Computed values

When MgTe2O5(110) on Te(10-10) is calculated with r²SCAN+rVV10 with HSE06 band edges, the valence offset (film less substrate) is -1.17 eV and the conduction offset (film less substrate) is 1.69 eV. We ran r²SCAN+rVV10 with HSE06 band edges on Ba2ZrS4(001) on PbSe(100) and found that its valence offset (film less substrate) is -0.97 eV. We ran r²SCAN+rVV10 with HSE06 band edges on F-43m CdTe(110) on Pnma La2TiO5(001) and found that its valence offset (film less substrate) is 1.62 eV and its conduction offset (film less substrate) is -2.19 eV. When Pcca BiGaO3(100) on Cmc21 Si2N2O(110) is calculated with r²SCAN+rVV10 with HSE06 band edges, the valence offset (film less substrate) is 0.52 eV and the conduction offset (film less substrate) is -3.19 eV. When MgPdF6(01-12) on InGaN2(010) [wurtzite (10-10)] is calculated with r²SCAN+rVV10 with HSE06 band edges, the valence offset (film less substrate) is -2.35 eV and the conduction offset (film less substrate) is 0.29 eV. When Fm-3m PbS(111) on P-3m1 La2O2S(0001) is calculated with r²SCAN+rVV10 with HSE06 band edges, the valence offset (film less substrate) is 1.71 eV. When AlInAs2(001) [zincblende (100)] on CdSnP2(100), lattice match 3 is calculated with HSE06 hybrid DFT (remark: not checked against measurements), the valence offset (film less substrate) is 0.18 eV and the conduction offset (film less substrate) is 0.39 eV. When CaAgAs(0001) on CaCrO4(100) is calculated with r²SCAN+rVV10 with HSE06 band edges, the valence offset (film less substrate) is 3.65 eV. We ran r²SCAN+rVV10 with HSE06 band edges on P63mc InN(10-10) on Pbam Pb3O4(110) and found that its valence offset (film less substrate) is 0.11 eV and its conduction offset (film less substrate) is -0.94 eV. We ran r²SCAN+rVV10 with HSE06 band edges on hexagonal BN(0001) on GaSb(110) and found that its valence offset (film less substrate) is -2.12 eV and its conduction offset (film less substrate) is 2.78 eV. When I-4 ZnAl2Se4(001) on Pnma Ca2Sn(001) is calculated with r²SCAN+rVV10 with HSE06 band edges, the valence offset (film less substrate) is -2.34 eV and the conduction offset (film less substrate) is 0.51 eV. We ran r²SCAN+rVV10 with HSE06 band edges on ScNbO4(11-1) on YTaO4(11-1) and found that its valence offset (film less substrate) is 0.04 eV and its conduction offset (film less substrate) is -0.46 eV. When InGaSb2(112) [zincblende (110)] on CdZnTe2(100) [zincblende (110)], lattice match 3 is calculated with r²SCAN+rVV10 with dielectric-dependent hybrid r²SCAN band edges (remark: not checked against measurements), the valence offset (film less substrate) is 0.92 eV and the conduction offset (film less substrate) is -0.83 eV. When CdZnTe2(001) [zincblende (100)] on AgLaOS(001) is calculated with r²SCAN+rVV10 with HSE06 band edges, the valence offset (film less substrate) is 0.12 eV and the conduction offset (film less substrate) is -0.74 eV. We ran HSE06 hybrid DFT on ZnGeAs2(110) on GaP(110) (remark: not checked against measurements) and found that its valence offset (film less substrate) is 0.57 eV and its conduction offset (film less substrate) is -0.60 eV. When cubic ZnS(110) on Ta2O5(100) is calculated with r²SCAN+rVV10 with HSE06 band edges, the valence offset (film less substrate) is 2.27 eV and the conduction offset (film less substrate) is 0.99 eV.